Computed values

Task: estimate the rev-vdW-DF2//r2SCAN+rVV10 result for tricarbonyl(trimethylenemethane)ruthenium adsorbed on a full inhibitor layer of CF3COOH (bound by CF3COOH + OH* → C2O2F3* + H2O; 3.4 per nm²), less one molecule per cell, on a-SiO2 with an OH site density of 4.1 sites/nm² (in-plane cell area 1.45 nm²) (remark: not checked against measurements; one patch of a glass that a learned potential made; the slab has a lower form).
Answer: energy change on adsorption of the intact molecule (negative if bound) -0.53 eV